Calculated properties

Crystal, Theory, Remark, hop frequency per pathway along the bottom of the step at 25 °C [s⁻¹], hop frequency per pathway along the bottom of the step at 100 °C [s⁻¹], hop frequency per pathway along the bottom of the step at 250 °C [s⁻¹], hop frequency per pathway along the bottom of the step at 400 °C [s⁻¹]
isolated palladium adatom at a B step on Pd(111), transition-state theory on r²SCAN+rVV10 with PBEsol's prefactor, this method missed its lab check on barriers; the slab's magnetism may be an artefact, 12000, 540000, 4.2e+07, 4.6e+08
single adatom of Zn at a step of type A (square microfacet) on Os(0001), transition-state theory on PBEsol with r²SCAN+rVV10's prefactor, the same calculation in r2SCAN+rVV10 missed its lab check on barriers, 490, 50000, 9.5e+06, 1.8e+08
single adatom of Pd at a step of type A (square microfacet) on Hf(0001), transition-state theory on r²SCAN+rVV10 with PBEsol's prefactor, this method missed its lab check on barriers; the slab's magnetism may be an artefact, 1500, 110000, 1.5e+07, 2.2e+08
single Ti atom adsorbed at a close-packed step of V(110), transition-state theory on r²SCAN+rVV10 with PBEsol's prefactor, this method missed its lab check on barriers; the program warned about an electronic state, 3.9e+07, 3.6e+08, 4.6e+09, 1.9e+10
"Au/Ir(111) (single adatom, B step, triangular microfacet)", transition-state theory on RPBE with r²SCAN+rVV10's prefactor, the same calculation in r2SCAN+rVV10 missed its lab check on barriers, 1.5e+06, 2.4e+07, 5.7e+08, 3.3e+09
a single Co adatom at a close-packed step of Ni(100), transition-state theory on r²SCAN+rVV10 with RPBE's prefactor, this method missed its lab check on barriers, 23000, 1.1e+06, 8.8e+07, 1e+09
single Ag atom adsorbed at a close-packed step of Pt(100), transition-state theory on PBEsol with r²SCAN+rVV10's prefactor, the same calculation in r2SCAN+rVV10 missed its lab check on barriers, 1.5e+06, 2.8e+07, 7.7e+08, 4.8e+09